{"formula": "(010)-oriented SrSn2Te3 surface", "sg": "C2/m", "case": "thickness t = 6.8 Å", "xc": "DFT-HSE06", "remark": "doubtful: it includes the strain energy of another functional's geometry", "surface energy [J/m²]": 0.5}
{"formula": "cubic perovskite potassium metaniobate", "xc": "DFT-HSE06", "shear modulus (Hill average) [GPa]": 130.3, "Young's modulus (Hill average) [GPa]": 321.9, "elastic constant C11 [GPa]": 436.6, "elastic constant C12 [GPa]": 85.80, "elastic constant C44 [GPa]": 106.6, "Poisson's ratio (Hill average)": 0.235, "experiment": "C11 255 GPa (cubic perovskite), C12 80 GPa (cubic, high-temperature cubic phase), C44 90 GPa (cubic, high-temperature cubic phase)"}
{"formula": "Pd5Au", "sg": "C2/m", "xc": "DFT-HSE06", "calculated band gap [eV]": 0.0}
{"formula": "Mn2Fe2Co", "sg": "Cm", "xc": "BEEF-vdW", "remark": "doubtful", "net magnetic moment [μB per atom]": 1.0}
{"formula": "(010)-oriented PtAu5 surface", "sg": "Cmmm", "case": "thickness t = 11.9 Å", "xc": "DFT-HSE06", "remark": "doubtful: it includes the strain energy of another functional's geometry", "surface energy [J/m²]": 1.0}
{"formula": "Hf3InN2", "sg": "P6_3/mmc", "case": "Ga-on-In substitution, substituted fraction x = 1/6", "xc": "DFT-PBEsol", "density of states within about 0.4 eV of the Fermi level [states/eV per atom]": 0.439}
{"formula": "(001)-oriented LaRhSi surface", "sg": "P2_13", "case": "thickness t = 9.5 Å", "xc": "DFT-HSE06", "density of states within about 0.2 eV of the Fermi level [states/eV per atom]": 0.558}
{"formula": "InGaAl2N4", "sg": "P-42c", "case": "C substituting for N, 1 in 16", "xc": "DFT-r2SCAN", "lattice constant a [Å]": 4.573, "lattice constant c [Å]": 9.103, "mean distance from the doped site to its 4 nearest neighbours [Å]": 2.035, "change in volume per atom [%]": 0.960}
{"formula": "(0001)-oriented hexagonal close-packed elemental tin surface", "case": "thickness t = 10.6 Å", "xc": "DFT-r2SCAN", "remark": "doubtful: it includes the strain energy of another functional's geometry", "surface energy [J/m²]": 0.3, "experiment": "Sn (I41/amd): mean surface energy 0.685 J/m² (solid-vapour, at the melting point)"}
{"formula": "Fe2Co5Ge", "sg": "Pbam", "xc": "DFT-PBEsol", "formation energy [eV per atom]": -0.1}
{"formula": "Ti3VIn2", "sg": "Amm2", "xc": "DFT-PBEsol", "bulk modulus [GPa]": 116}
{"formula": "Zn5S2SeTe2", "sg": "R3m", "xc": "Stillinger-Weber (force field)", "lowest optical phonon at the zone centre (negative if imaginary) [cm⁻¹]": 42.48}
{"formula": "SnSe (stannous selenide)", "sg": "P2_1/m", "case": "sheet, 2-layer slab", "xc": "EV93", "remark": "doubtful: the cells may differ in a second way, such as a distortion that only some of them made, so their differences needn't come from the stated change", "mean electron effective mass [electron masses]": 0.20}
{"formula": "Zn4SSeTe2", "sg": "Pmm2", "case": "neutral Se-on-S antisite, 32-site supercell, all Δμ = 0 relative to the elemental phases", "xc": "r2SCAN+D4", "formation energy [eV]": 0.2}
{"formula": "orthorhombic CaGe2O5", "case": "Au-on-Ge substitution (6-fold site), substituted fraction x = 1/8", "xc": "vdW-DF-C09", "net spin moment of the cell [μB]": 0.993, "largest spin moment on one atom [μB]": 0.349}
{"formula": "AlB2-type CrB2", "sg": "P6/mmm", "case": "Al substituting for Cr, 12.5% Al", "xc": "DFT-PBEsol", "density of states within about 0.4 eV of the Fermi level [states/eV per atom]": 0.622, "spin polarisation near the Fermi level [%]": 41.43, "net spin moment of the cell [μB]": 6.898, "largest spin moment on one atom [μB]": 1.090}